DFT results

At the DFT-LDA level, MgSiAsP (C2) (C2 order) shows an electron effective mass m* of 0.35 mₑ.
At the PBEsol+U level, NiO (R-3m) (+0.75% uniaxial strain along [1-100]) (remark: doubtful) shows an electron effective mass m* of 1.13 mₑ.
According to mTASK, Ga5Al3Se7S (#156) (remark: doubtful) has an electron effective mass m* of 0.36 mₑ.
According to GGA-PBEsol, K2In2S3Te (#5) has an electron effective mass m* of 0.30 mₑ.
At the GGA-PBEsol level, Cd2Zn4S2TeSe3 (#8) (+2% uniaxial deformation along [001]) shows an electron effective mass m* of 0.09 mₑ.
At the revTPSS level, InScZnO4 (#160) (biaxially strained by +1% in the (0001) plane) shows an electron effective mass m* of 0.25 mₑ.
At the rVV10 level, C2H4N2Te2 (P21/c) shows an electron effective mass m* of 1.17 mₑ.
At the HSE level, Mg3Cd3S4Se2 (#156) (biaxially strained by +1.5% in the (0001) plane) shows an electron effective mass m* of 0.21 mₑ.